When gaseous Ni(C4H10O2PS2)2 (C4H10O2PS2 has SMILES CCOP(=S)([S-])OCC) (from the crystal with space group P21/c, 2 formula units per primitive cell) is calculated with r2SCAN on an unrelaxed geometry taken from a crystal, the energy of the S = 1 state relative to the S = 0 state is 84 kJ/mol.
We ran r2SCAN on an unrelaxed geometry taken from a crystal on gaseous W(iPr-guan)(C3H7N)Cl3 (C3H7N has SMILES CC(C)[N-2]) (from the crystal with space group P-1, 2 formula units per primitive cell, an ordered model of a disordered crystal) and found that its energy of the S = 1 state relative to the S = 0 state is 216 kJ/mol.
We ran r2SCAN on an unrelaxed geometry taken from a crystal on gaseous Nb2(C6H7P)4Cl8 (C6H7P has SMILES Pc1ccccc1) (from the crystal with space group Pbca, 4 formula units per primitive cell) and found that its energy of the S = 1 state relative to the S = 0 state is 179 kJ/mol, its energy of the S = 2 state relative to the S = 0 state is 502 kJ/mol and its energy of the S = 3 state relative to the S = 0 state is 830 kJ/mol.
We ran r2SCAN on an unrelaxed geometry taken from a crystal on gaseous Sc(C5H5)3 (from the crystal with space group P212121, 4 formula units per primitive cell, hypothetical packing copied from the Yb analogue) and found that its energy of the S = 1 state relative to the S = 0 state is 194 kJ/mol.
We ran r2SCAN on an unrelaxed geometry taken from a crystal on gaseous Pt(C10H5F7NO)2 (C10H5F7NO has SMILES [O-]C(=Cc1ccccn1)C(F)(F)C(F)(F)C(F)(F)F) (from the crystal with space group P21/c, 2 formula units per primitive cell, hypothetical packing copied from the Pd analogue) and found that its energy of the S = 1 state relative to the S = 0 state is 214 kJ/mol.